Simulation summary

Crystal	Space group	Case	Method	Remark	Energy relative to the most stable terrace site [eV]
Co	Fm-3m	adsorbed N* on the (111) facet, unreconstructed, with the B step (close-packed, with a triangular microfacet), on the vicinal (332) surface with terraces 11.3 Å wide, one N per 7.3 Å of step, with N at the step, bonded to 1 Co of the terrace, 1 Co of the step's edge and 2 Co of the step's foot	r2SCAN+rVV10 on rescaled PBEsol geometries	not checked against measurements; a single point with large forces left, so relaxing it would change the energy	-0.17
Cu	Fm-3m	adsorbed B* on the (100) facet, unreconstructed, with the step along [011], on the vicinal (9 -1 1) surface with terraces 11.4 Å wide, one B per 7.6 Å of step, with B at the step, bonded to 2 Cu of the step's foot and 2 Cu of the terrace	RPBE on rescaled PBEsol geometries	not checked against measurements	0.03
TiN (titanium nitride)	Fm-3m	adsorbed C* on the (100) facet, unreconstructed, with the step along [010], on the vicinal (501) surface with terraces 10.5 Å wide, one C per 8.4 Å of step, with C in the terrace's middle, bonded to 1 N of the terrace	PBEsol	not checked against measurements; the surface rearranges with the guest at the step, so a lower structure may exist	0.02